We ran DFT-PBEsol on tetragonal Y2CuO4 [#139] (external pressure of 4 GPa) and found that its volume per atom is 11.8 Å³/atom.
We ran PBE+D3(BJ) on monoclinic LiAlCl2Br2 [#8] (remark: doubtful) and found that its directional harmonic mean hole mass ⟨1/mh*⟩⁻¹ is 0.962 mₑ.